Ti3PN (Cmcm), (110) surface, 12.1 Å film by DFT (LDA) → average DOS within approximately ±0.2 eV of the Fermi level 0.692 states/eV per atom
Ta6Ru5Rh (C2/m), (110) surface, 8.1 Å film by DFT-PBEsol → average DOS within approximately ±0.2 eV of the Fermi level 0.859 states/eV per atom
L21 AlMn₂Ti by vdW-DF-cx (remark: doubtful) → average DOS within approximately ±0.2 eV of the Fermi level 0.613 states/eV per atom, mean magnitude of the group velocity on the Fermi surface 1.673 10⁵ m/s, spin polarization near EF -86.61 %, maximum site-projected spin moment 1.803 Bohr magnetons
YZn2Ge2 (Cmcm) by mBEEF → average DOS within approximately ±0.2 eV of the Fermi level 0.276 states/eV per atom
Sc2Se, (100) film, about 7 Å thick by v2-sregTM → average DOS within approximately ±0.2 eV of the Fermi level 1.034 states/eV per atom
OsCeSi₃ (I4mm, No. 107) by r²SCAN+rVV10 → average DOS within approximately ±0.2 eV of the Fermi level 0.659 states/eV per atom
Hf₂GeN (P6₃/mmc, No. 194), (112̄0) slab, slab thickness = 4.8 Å by DFT-r2SCAN → average DOS within approximately ±0.2 eV of the Fermi level 0.488 states/eV per atom
Au2Cu8Si (C2/m), (100) surface, 12.7 Å film by DFT-r2SCAN → average DOS within approximately ±0.2 eV of the Fermi level 0.272 states/eV per atom
Al₄Rh₅Zr (P4/mmm, No. 123), (101) slab, slab thickness = 8.7 Å by HISS → average DOS within approximately ±0.2 eV of the Fermi level 0.252 states/eV per atom
Au₃Sc₄Ge (R3̄m, No. 166), (101̄0) slab, slab thickness = 4.1 Å by DFT-PBEsol → average DOS within approximately ±0.2 eV of the Fermi level 0.979 states/eV per atom
ScGeSe (P4/nmm) by DFT-r2SCAN → average DOS within approximately ±0.2 eV of the Fermi level 0.340 states/eV per atom
In₂Pd₄La, (101)-cut slab, thickness t ≈ 9 Å (ordered-cell indices), Ga substitution at the outermost In sites by DFT-r2SCAN → average DOS within approximately ±0.2 eV of the Fermi level 0.408 states/eV per atom
Pd₂Sc₃Mg, (110)-cut slab, approximately 12 Å thick, with Li on the outermost Mg sites by DFT-HSE06 → average DOS within approximately ±0.2 eV of the Fermi level 0.619 states/eV per atom
Ag₂SrSbAs (P4/nmm, No. 129), (100) slab, slab thickness = 4.6 Å by r²SCAN+SOC (remark: doubtful) → average DOS within approximately ±0.2 eV of the Fermi level 0.505 states/eV per atom
ZnMo₂Ti₃ (P4/mmm, No. 123), (101) slab, slab thickness = 6.0 Å by r²SCAN+SOC (remark: doubtful: the average over energy may be far from the value at the Fermi level itself, and can even change the other way) → average DOS within approximately ±0.2 eV of the Fermi level 1.081 states/eV per atom
Ni₄HfMg₃ (P4/mmm, No. 123), (110) slab, slab thickness = 8.7 Å by DFT-r2SCAN → average DOS within approximately ±0.2 eV of the Fermi level 0.556 states/eV per atom